## Gd3YO6 (#148), (10-11)-oriented surface, a half layer of Gd termination above O and O, from the bulk band edges
HSE results
electron affinity: 0.34 eV

## Gd2IrO6 (#19), (010)-oriented surface, Gd termination above O, from the bulk band edges
HSE results
electron affinity: 3.01 eV

## Zn3TeSe2 (Cc), (010) surface, ending in ZnTeSe over Zn, from the bulk band edges
r²SCAN+rVV10 results
electron affinity: 3.97 eV

## Ag2CdGeTeSe3 (#8), (111)-oriented surface, Ag termination above Se and Cd, from the bulk band edges
r²SCAN+rVV10 results
electron affinity: 5.14 eV

## Cu5Sc5O13 (#1), (211)-oriented surface, O termination above O and 3 O, from the bulk band edges
r²SCAN results
electron affinity: 5.16 eV

## rubidium tetrabromozincate (Rb2ZnBr4) (#14), (001)-oriented surface, Br termination above Rb, from the bulk band edges
HSE results
electron affinity: 1.79 eV

## alpha-magnesium sulfate, (110)-oriented surface, O termination above S and 2 O, from the bulk band edges
HSE results
electron affinity: 3.87 eV

## SrSiN2 (#14), (110)-oriented surface, N termination above Si, N and Sr, from the bulk band edges
HSE results
electron affinity: 0.76 eV

## Sr2Hf3O8 (#12), (100)-oriented surface, Sr termination above 4 O, from the bulk band edges
HSE results
electron affinity: -1.60 eV

## La4Cu3MoO12 (#11), (001)-oriented surface, O termination above La2MoO5, from the bulk band edges
r²SCAN results
electron affinity: 4.32 eV

## HfSe3 (Cmcm), (110) surface, ending in Se over Hf, from the bulk band edges
r²SCAN+rVV10 results
electron affinity: 4.77 eV

## Nd7S6Cl9 (#13), (100)-oriented surface, a half layer of Cl termination above Cl and Nd, from the bulk band edges
r²SCAN+rVV10 results
remark: 4f levels left out
electron affinity: 3.05 eV